Pd5NbTi6 [Immm] by DFT-r2SCAN => field gradient Vzz (Nb) -1.58 ×10²¹ V/m², field gradient's asymmetry (Nb) 0.38, quadrupole coupling size (Nb) 12.2 MHz, highest NQR line (Nb) 2.01 MHz
CePbTl2Se4 [P2/m] by r2SCAN+rVV10 => field gradient Vzz (Pb) 4.81 ×10²¹ V/m², field gradient's asymmetry (Pb) 0.14
Ir5V4Nb [P4/mmm] by DFT-r2SCAN => field gradient Vzz (Nb) -2.91 ×10²¹ V/m², field gradient's asymmetry (Nb) 0.04, quadrupole coupling size (Nb) 22.5 MHz, highest NQR line (Nb) 3.75 MHz
TaCrYO6 [P-31c] by r2SCAN+U => field gradient Vzz (Ta) 13.3 ×10²¹ V/m², field gradient's asymmetry (Ta) 0.00, quadrupole coupling size (Ta) 1018 MHz, highest NQR line (Ta) 218 MHz, field gradient Vzz (O) 3.59 ×10²¹ V/m², field gradient's asymmetry (O) 0.30